First-principles data

formula, case, theory, remark, quadrupole coupling eQVzz/h of ⁷⁵As [MHz], net spin on the atom (in its Voronoi cell) [electrons]
gallium(III) arsenide, "As vacancy paired with a B-for-Ga substitution (V_As–B_Ga), charge 0, spin 1/2, about Cs symmetry, nucleus: As with 4 Ga at 2.45 to 2.46 Å, 5.87 Å from the atom with the most spin, mean of 2 alike", PBEsol on HSE06 geometries, this charge is never the stable one, 11.9, 0.020